Simulation summary

rhombohedral TiVO₃ in R3̄ was studied in r2SCAN+U, where its largest spin moment within a sphere equals 2.05 μB. Within r2SCAN+U, Fr3CaMn2F9 in P-3m1 is found to have an energy above hull of 9 meV/atom, a density of 6.27 g/cm³ and a formation energy with spin-orbit coupling of -3.209 eV/atom. cubic CaScCu₄ in F4̄3m was studied in DFT (r2SCAN), where its states at the Fermi level equals 0.59 per eV per atom. Within DFT (r2SCAN), cubic FrAgH₂ in Fd3̄m is found to have an energy above hull of 11 meV/atom, a density of 6.76 g/cm³ and a formation energy with spin-orbit coupling of -0.085 eV/atom. Within DFT (r2SCAN), Mg3NiPd2Ga3 in P-62m is found to have a mean Bader basin volume (Mg) of 5.7 Å³, a mean Bader basin volume (Ni) of 16.9 Å³, a mean Bader basin volume (Pd) of 25.7 Å³ and a mean Bader basin volume (Ga) of 18.4 Å³. Within DFT (r2SCAN), monoclinic Pd₃InSb₂ in P2₁/m is found to have an interband ε2 (3 eV) of 13 and an interband ε2 (5 eV) of 7.6. tetragonal ScZrPd₆ in P4/mmm was studied in DFT (r2SCAN), where its resistivity times mean free path along worst axis equals 26.7 ×10⁻¹⁶ Ω m². Ca5Ta4O15 in P-3c1 was studied in DFT (r2SCAN), where its mean Bader charge (Ca) equals 1.63 e, its mean Bader charge (Ta) equals 2.99 e and its mean Bader charge (O) equals -1.34 e. monoclinic NaCa₂ScCl₈ in P2/m was studied in r2SCAN+rVV10, where its nearest neighbours (Sc–Cl) equals 2.48 Å, its nearest neighbours (Ca–Cl) equals 2.66 Å and its nearest neighbours (Na–Cl) equals 2.66 Å. monoclinic Sc₅Co in C2/m was studied in DFT (r2SCAN) (remark: metallic, and in good metals electrons carry most of the heat), where its bulk over shear modulus equals 1.58, its longitudinal sound speed equals 5.58 km/s, its transverse sound speed equals 3.27 km/s, its mean sound speed equals 3.63 km/s, its Debye temperature equals 386 K and its minimum lattice thermal conductivity equals 0.86 W/(m K). Rb6OSe2 in P-3m1 was studied in r2SCAN + spin-orbit coupling, where its valence spin splitting equals 0.00 meV, its valence spin splitting coefficient α equals 0.00 eV Å, its conduction spin splitting equals 0.00 meV and its conduction spin splitting coefficient α equals 0.00 eV Å. Within DFT (r2SCAN), monoclinic Sc₂Pt₂InAl₃ in Cm is found to have a width of hyperbolic range of 0.00 eV and a mean interband ε2 from 800 to 2500 nm of 30.